Within r²SCAN+SOC, a (110)-oriented AuIrTi$_4$ surface (P4/mmm) (film thickness 8.6 Å) is found to have a WF of 4.1 eV.
Within vdW-DF-C09, a (11$\bar{2}$0)-oriented ZnCuPdCa surface (R3m) (film thickness 4.3 Å) is found to have a WF of 3.6 eV.
Within r²SCAN+SOC, the (100) surface of LaTi2Ga4 (I4/mmm) (6.8 Å film) is found to have a WF of 4.3 eV.
Within DFT (PBEsol), a film, in (001) orientation, of Ga$_2$Ti (with a thickness of about 12 Å) is found to have a WF of 4.1 eV.
A (110) film of Ir2Co2NiAl5 (about 8 Å thick ({101} on the underlying tetragonal axes), with Si for the outermost Al) was studied in vdW-DF3-opt2, where its WF equals 4.8 eV.
a (11$\bar{2}$0)-oriented Zr$_3$N$_2$ surface (R3m) (film thickness 9.6 Å) was studied in DFT (r2SCAN), where its WF equals 3.2 eV.
a (11$\bar{2}$0)-oriented Hf$_2$MgC surface (R$\bar{3}$m) (film thickness 9.8 Å) was studied in r²SCAN+SOC, where its WF equals 3.4 eV.
The (10-10) surface of NbMn2 (P63/mmc) (8.2 Å film) was studied in DFT (PBEsol), where its WF equals 4.2 eV.
a (110)-oriented Cu$_3$Ag surface (P4/mmm) (film thickness 5.7 Å) was studied in hybrid DFT (HSE06), where its WF equals 4.4 eV.
The (100) surface of LaRhNiGa2 (P4/nmm) (8.5 Å film) was studied in DFT-LDA, where its WF equals 4.1 eV.
a (10$\bar{1}$0)-oriented Ag$_6$LaSr$_2$ surface (P6/mmm) (film thickness 21.3 Å) was studied in HISS, where its WF equals 3.1 eV.
Within mBEEF, a (110) film of Au8Ag (about 12 Å thick ({100} on the underlying cubic axes)) is found to have a WF of 5.2 eV.
Within LDA+SOC, the (110) surface of ZrAu (P4/mmm) (10.7 Å film) is found to have a WF of 4.1 eV.
The (110) surface of Sn2SSe2Te (Imm2) (10.9 Å film) was studied in hybrid DFT (HSE06), where its WF equals 4.8 eV.
Within DFT (PBEsol), a (11$\bar{2}$0)-oriented NiSrGe$_2$ surface (R$\bar{3}$m) (film thickness 4.0 Å) is found to have a WF of 3.5 eV.
Within DFT (PBEsol), a (11$\bar{2}$0)-oriented Hf$_2$C surface (R$\bar{3}$m) (film thickness 6.5 Å) is found to have a WF of 3.3 eV.